DFT results

Formula & Symmetry & Functional & Hole effective mass (harmonic mean over directions) [m0] \\
\hline
CaAg2GeS2Se2 & C2 & TM & 0.409 \\